We ran DFT-r2SCAN on the Co21Ge2B6(111) surface (space group Fm-3m, no. 225) (terminated by 3 Co over 3 Co and 3 B) and found that its surface energy per unit area is 2.29 J m-2.